Simulation summary

| compound | symmetry | functional | remark | ΔH_mix relative to CrRu₅ (Amm2) and CrIr₅ (Amm2) [meV per atom] |
|---|---|---|---|---|
| CrIr4Ru | Amm2 | DFT (LDA) | doubtful: it includes the strain energy of another functional's geometry | -60.95 |